Computed values

Q: What does r²SCAN+rVV10 give for wurtzite-type Zn0.67Mg0.33O containing Sc at 8.33% of cation sites and charge-balancing cation vacancies at 4.17% of cation sites (cell relaxed to zero stress, single Zn26Mg16Sc4O48 SQS, all units switched together via the layered hexagonal phase)?
A: The ½ΔP on switching, c-axis component is 62.9 μC/cm2, the average displacement of the anions with respect to the cations is 0.911 Å and the effective charge of an anion over its travel is -2.02 e.

Q: What does r²SCAN+rVV10 give for polar orthorhombic (Pca21) Hf0.5Zr0.5O2 ((101) film at +3% biaxial strain, one quasi-random Hf16Zr16O64 cell, uniform polarization reversal through the tetragonal structure) (remark: not checked against measurements; the tetragonal structure is distorted)?
A: The ½ΔP on switching, c-axis component is 43.0 μC/cm2 and the spontaneous polarization P_s perpendicular to the film plane is 30.1 μC/cm2.

Q: What does r²SCAN+rVV10 give for AlN (wurtzite), Y content 8.33% of cation sites (Al44Y4N48 SQS (one configuration), (0001) film strained biaxially by 0%, homogeneous +P to -P or reverse switching through the layered hexagonal structure)?
A: The ½ΔP on switching, c-axis component is 126.9 μC/cm2, the average displacement of the anions with respect to the cations is 1.159 Å and the effective charge of an anion over its travel is -2.98 e.

Task: estimate the r2SCAN result for AlN (wurtzite), Y content 33.3% of cation sites (Al32Y16N48 SQS (one configuration), (0001) film strained biaxially by 0%, homogeneous +P to -P or reverse switching through the layered hexagonal structure).
Answer: ½ΔP on switching, c-axis component 105.8 μC/cm2

Task: estimate the LDA result for wurtzite-type Zn0.67Mg0.33O containing Al at 4.17% of cation sites and charge-balancing cation vacancies at 2.08% of cation sites (cell relaxed to zero stress, single Zn29Mg16Al2O48 SQS, all units switched together via the layered hexagonal phase).
Answer: ½ΔP on switching, c-axis component 84.1 μC/cm2

Q: What does r2SCAN give for Al0.67Sc0.33N (wurtzite), Y content 16.7% of cation sites (Al24Sc16Y8N48 SQS (one configuration), (0001) film strained biaxially by -3%, homogeneous +P to -P or reverse switching through the layered hexagonal structure)?
A: The ½ΔP on switching, c-axis component is 111.9 μC/cm2.